Computed values

[Mo(C2H3O2)(OH)3(H2O)2] species in an aqueous medium, distorted octahedral, triplet, ligand bound by 1 carboxyl O; ligand, in any protonation state: acetate by ωB97M-V/SMD//B3LYP-D4 with no outer waters → Wiberg bond order from Mo to the ligand's carboxyl O 0.48, lowest Wiberg bond order from Mo to hydroxide 0.74, highest Wiberg bond order from Mo to hydroxide 0.92, lowest Wiberg bond order from Mo to water 0.21, highest Wiberg bond order from Mo to water 0.29